First-principles data

Within transition-state theory on rev-vdW-DF2//r²SCAN+rVV10, the reaction O-H* + Ru(acac)3 → O-Ru(acac)2* + Hacac (Ru(acac)3 = tris(acetylacetonato)ruthenium) at a full inhibitor layer of (dimethylamino)trimethylsilane (bound by SiMe3(NMe2) + H* → SiC3H9* + C2H7N; 2.8 per nm²), less one molecule per cell, on OH-terminated amorphous SiO2 (4.1 OH nm⁻²) (in-plane cell area 1.45 nm², pressure of the gas 10 Pa) (remark: not checked against measurements; crowded by its periodic images; from a constrained structure, not a true saddle; one patch of a glass that a learned potential made; the slab has a lower form; the top may be a constrained point on the way into the layer; with estimated vibrations) is found to have a log₁₀ of the net reaction rate per surface site (s⁻¹) at 150 °C, side reactions ignored of -21.2, a log₁₀ of the net reaction rate per surface site (s⁻¹) at 250 °C, side reactions ignored of -18.1 and a log₁₀ of the net reaction rate per surface site (s⁻¹) at 350 °C, side reactions ignored of -15.9.
A Ga atom (bonded to 6 O; 3.99 Å from the defect) at an O vacancy holding one H (charge -1; as H on metal; the missing O was bonded to 3 In and 1 Zn; nearest metals Zn at 1.9 Å, In at 2.2 Å, In at 2.2 Å, In at 2.8 Å and Zn at 3.5 Å) in amorphous mixed oxide of indium, gallium and zinc in the atomic proportions 2:1:1 was studied in DFT (r2SCAN) (remark: such values missed their lab check; a learned potential made the glass; it may ionize in a larger cell; metals trap two of the electrons, and in HSE06 such forms are almost never as stable as charge +1; the sign means little, as η is near 1), where its ⁷¹Ga QCC (C_Q) equals 6.5 MHz and its EFG asymmetry parameter η equals 0.98.
An In atom (with a share of the trapped electrons; neighbours O at 2.12, 2.12, 2.17 and 2.21 Å; nearest metal Ga at 2.83 Å; 1.94 Å from the defect) at an O vacancy (charge 0; the missing O was bonded to 1 In, 2 Ga and 1 Zn; nearest metals Ga at 1.5 Å, In at 1.9 Å, Zn at 2.0 Å, Ga at 2.4 Å and In at 3.2 Å) in amorphous In-Ga-Zn oxide (In:Ga:Zn = 2:1:3) was studied in r²SCAN ΔSCF (remark: not checked against measurements; a learned potential made the glass), where its XPS chemical shift ΔEb of the In 3d level relative to its mean in the defect-free film equals -0.33 eV.
RuO3* dissociation to RuO2* + O* at the (10-11) surface of ruthenium was studied in harmonic transition-state theory on rev-vdW-DF2 (remark: this method missed its lab check on barriers), where its lg(k_fwd/s⁻¹) at 200 °C equals 12.0, its lg(k_fwd/s⁻¹) at 300 °C equals 12.2, its lg(k_fwd/s⁻¹) at 400 °C equals 12.3, its base-10 logarithm of the per-site reverse rate constant in s⁻¹ at 300 °C and unit coverages equals 0.8 and its common logarithm of the reaction probability per molecule striking the surface from the gas at 300 °C equals 0.0.
Within RPBE on rescaled PBEsol geometries, the B step (close-packed, with a triangular microfacet) on the (111) surface of CoSi2 (fluorite structure, unreconstructed, terrace ending in a whole Si-Co-Si layer, one layer high, from the vicinal (221) surface with terraces 10.8 Å wide, second lowest-energy edge termination in PBEsol at midway chemical potentials, whose least coordinated atom is Si with 4 neighbours, with 1 more Si atom per period than the crystal and its terraces would have) (remark: the same calculation in r2SCAN+rVV10 missed its lab check) is found to have a formation energy per step period at the center of the chemical potential range bounded by the pure elements of 1048 meV, a ledge energy per unit length at the centre of the chemical potential window set by the pure elements of 275.3 meV/Å, a cobalt-rich step-edge formation energy per repeat (μ_Co at its pure-element value) of 1366 meV and a silicon-rich step-edge formation energy per repeat (μ_Si at its pure-element value) of 730 meV.
Within r²SCAN+rVV10, a (001)-oriented polar orthorhombic Hf0.5Zr0.5O2 film (space group Pca2_1) between two short-circuited CoAl(110) electrodes (8 cation planes thick, ordered alloy, CsCl-type CoAl strained to fit the film, abrupt single-domain model, polarization counted from cubic fluorite, polarized from bottom to top, with one O moved from the film's outermost layer into the electrode at the bottom interface, one per 79 Å², neutral cell, planes counted from the interface that the polarization points away from) (remark: not checked against measurements; the electrode is strained by up to 6.9%) is found to have an electronic density of states D(EF) in cation layer 1 of 0.057 per eV per cation, an electronic density of states D(EF) in cation layer 2 of 0.0033 per eV per cation, an electronic density of states D(EF) in cation layer 3 of 0.00017 per eV per cation, an electronic density of states D(EF) in cation layer 4 of 1.4e-05 per eV per cation, an electronic density of states D(EF) in cation layer 5 of 2.8e-05 per eV per cation and an electronic density of states D(EF) in cation layer 6 of 0.00039 per eV per cation.
an adatom of Pd on free-standing monolayer PdSe2 (pentagonal) was studied in r²SCAN+rVV10, where its charge state with the lowest formation energy at midgap EF equals 0.00 e.
Within hybrid DFT (HSE06), GaN (wurtzite), B content 4.17% of cation sites (zero stress, single Ga46B2N48 SQS, monodomain state) (remark: the same calculation in r2SCAN+rVV10 missed its lab check) is found to have a piezoelectric coefficient d33 of 2.4 pm/V, a piezoelectric coefficient d31 of -1.2 pm/V, a piezoelectric coefficient d15 of -2.6 pm/V and a clamped-film piezoelectric coefficient d33,f along c of 1.77 pm/V.